RPBE//r2SCAN+rVV10 predicts that partially F-substituted Si(111):Cl (one Cl per top Si atom, 2.6 Cl nm⁻² exchanged for F) (1.15 nm² supercell) (remark: r2SCAN+rVV10 missed its lab check on level shifts) has a shift of the vacuum level from the unmodified surface (against the potential deep in the slab) of 0.21 eV.